Calculated properties

With a mean-field microkinetic model on optB88-vdW//rev-vdW-DF2 (worse than guessing on published processes), we obtain for rhodium thermal ALD on the Rh(211) surface by alternating Rh(CH2CHCH2)(CO)2 and CH3OH pulses (doses: 10 Pa for 2 s then 100 Pa for 10 s, with 5 s purges) (remark: this model missed its lab check; every site acts as a step edge in the model; the precursor already loosens a ligand as it lands; the model has no sink for the precursor's carbon, so any that stays limits growth; unlimited, CVD-like growth from an endless supply of gas, with solid C favoured) a net Rh atom uptake per ALD cycle at 300 °C of 0.88 atoms/nm² and a net Rh atom uptake per ALD cycle at 400 °C of 24 atoms/nm².
Calculations on RhSi growth on the Si-terminated (011) surface of MnP-type RhSi (lattice parameters b < a < c) by thermal ALD with RhCl3 first and SiH2I2 second (doses: 10 Pa for 2 s then 100 Pa for 10 s, with 5 s purges) with a mean-field microkinetic model on RPBE//rev-vdW-DF2 (worse than guessing on published processes) (remark: this model missed its lab check; growth from the precursor alone may be false; saturation is unsure, as dense layers rebuild the surface; unlimited, CVD-like growth from an endless supply of gas, off the film's composition) yield a net Rh atom uptake per ALD cycle at 400 °C of 28000 atoms/nm² and a net Si atom uptake per ALD cycle at 400 °C of 1.4 atoms/nm².